Computed values

When Sc2ZrTiO in P4/mmm is calculated with DFT-r2SCAN, the CIE 1976 lightness is 77, the a* (CIELAB colour) is 0.00, the CIELAB b* is 3 and the chroma (C*_ab) is 3.
We ran DFT-r2SCAN on ZrTa2Rh in P4mm and found that its cell volume per atom is 17.8 A^3/atom.